At the r2SCAN + SOC + Boltzmann transport with a constant mean free path level, YPtGe2 [Immm] (r2SCAN structure, axes a < b < c) (remark: the same calculation in r2SCAN missed its lab check; so anisotropic that a polycrystal's value can lie far from the mean) shows a low-field Hall coefficient R0 for H ∥ a at T = 295 K of 3.43 ×10⁻¹⁰ m³/C, a low-field Hall coefficient R0 for H ∥ b at T = 295 K of 3.54 ×10⁻¹⁰ m³/C, a normal Hall coefficient at 295 K in a weak magnetic field parallel to c (negative for n-type conduction) of 7.91 ×10⁻¹⁰ m³/C and an ordinary Hall effect (OHE) coefficient averaged over orientations at 295 K (weak field, negative for electrons) of 4.96 ×10⁻¹⁰ m³/C.